compound	system	method	remark	binding energy E_b of the silicon 2p3/2 level with respect to the vacuum level of the surface without adsorbates (calibrated to one measured line) [eV]	Si 2p3/2 binding energy shift relative to the substrate peak [eV]
Si(111), with one H on each top Si atom	surface Si atom (bonded to H and 3 Si; 0.9 Å below the adsorbate-free surface's top heavy atom) beside reacted NF3 (split into F2N (on Si) and F (on Si)), coverage 0.87 per nm²	HSE06 ΔSCF on r2SCAN+rVV10 geometries	other products may be lower	104.21	0.15